Simulation summary

Task: estimate the r2SCAN+rVV10 result for ZnSb<sub>2</sub>F<sub>8</sub> [No. 12] (remark: elastically unstable).
Answer: elastic constant (C44) 15.9 GPa, elastic constant (C55) 30.6 GPa, elastic constant (C66) 7.3 GPa, elastic constant (C15) 0.6 GPa, elastic constant (C25) 18.4 GPa and elastic constant (C35) 8.6 GPa

Q: What does r2SCAN give for PuOsB<sub>4</sub> [No. 55]?
A: The theoretical band gap with spin-orbit coupling is 0.00 eV.